compound, symmetry, functional, heat of formation [eV atom⁻¹]
Ag7Cu, "I4/mmm, #139", PBEsol, 0.0